Computed values

Formula, Symmetry, System, Theory, Remark, Result
PtZnSeTe, "P4/mmm, tetragonal", "+2.4% [110] uniaxial strain, lateral dimensions fixed", PET-MAD-S 1.6 (machine-learned potential), -, "energy relative to the unstrained cell 6.464 meV/atom; uniaxial stress, positive in tension 4.002 GPa"
CoAl7, P2/m, +1.5% biaxial strain in the (001) plane, PET-OMAD-S (machine-learned potential), -, "energy relative to the unstrained cell 3.329 meV/atom; mean in-plane stress, positive in tension 2.292 GPa"
ordered CdSe0.25Te0.75, "R3m, rhombohedral", under biaxial strain of +3% in the (10-10) plane, PET-OMat-S (machine-learned potential), -, "energy relative to the unstrained cell 10.97 meV/atom; mean in-plane stress, positive in tension 1.666 GPa"
ordered ZnSn0.5Ge0.5O3, "R3, rhombohedral", under biaxial strain of +0.75% in the (0001) plane, rigid-ion Morse (force field), -, "energy relative to the unstrained cell 1.401 meV/atom; mean in-plane stress, positive in tension 2.905 GPa"
Ti3Co3Ge2Si, "P-6, hexagonal", uniaxial strain ε = +2.4% along [1-100], MACE-MPA-0 (machine-learned potential), -, "energy relative to the unstrained cell 3.424 meV/atom; uniaxial stress, positive in tension 3.305 GPa"
hafnium nickel germanide HfNiGe, "F-43m, cubic", under biaxial strain of +2% in the (001) plane, r2SCAN meta-GGA, -, "energy relative to the unstrained cell 11.70 meV/atom; mean in-plane stress, positive in tension 5.666 GPa"
TaNb6C7, R-3m, +2% uniaxial strain along [11-20], PET-MAD-S 1.6 (machine-learned potential), -, "energy relative to the unstrained cell 3.141 meV/atom; uniaxial stress, positive in tension 4.730 GPa"
NaLiS2, P3m1, +0.5% biaxial strain in the (0001) plane, PET-OMat-S (machine-learned potential), -, "energy relative to the unstrained cell 0.241 meV/atom; mean in-plane stress, positive in tension 0.379 GPa"
barium strontium titanium oxide BaSr2Ti3O9, "P-3m1, trigonal", under biaxial strain of +0.75% in the (0001) plane, DFT (PBEsol), -, "energy relative to the unstrained cell 1.432 meV/atom; mean in-plane stress, positive in tension 2.785 GPa"
Nb3W4, Cm, +3% shear strain between [010] and [001], PET-OMat-S (machine-learned potential), -, energy relative to the unstrained cell 4.151 meV/atom; shear stress 2.625 GPa
ordered Sn0.4Ge0.6Te, "C2/m, monoclinic", under biaxial strain of +0.5% in the (001) plane, rev-vdW-DF2, -, "energy relative to the unstrained cell 0.441 meV/atom; mean in-plane stress, positive in tension 0.468 GPa"
pyrophanite (manganese titanate), -, under biaxial strain of -1.5% in the (0001) plane, PET-OMat-S (machine-learned potential), -, "energy relative to the unstrained cell 5.547 meV/atom; mean in-plane stress, positive in tension -5.329 GPa"
Cu6Hg3As4S12, R3, "-3% uniaxial strain along [0001], other dimensions held", DFT (PBEsol), doubtful, energy relative to the unstrained cell 6.170 meV/atom
TaMo5 intermetallic, "P2/m, monoclinic", uniaxial strain ε = -1.5% along [010], EAM (force field), -, "energy relative to the unstrained cell 3.315 meV/atom; uniaxial stress, positive in tension -4.414 GPa"
bismuth telluride, "R-3m, rhombohedral", under biaxial strain of -0.75% in the (0001) plane, GFN1-xTB (tight binding), -, "energy relative to the unstrained cell 0.453 meV/atom; mean in-plane stress, positive in tension -0.318 GPa"
tantalum tin telluride TaSnTe4, -, "two-dimensional crystal, biaxial strain ε∥ = +1%", PET-OMAD-S (machine-learned potential), -, "energy relative to the unstrained cell 1.338 meV/atom; mean in-plane stress, positive in tension 0.458 N/m"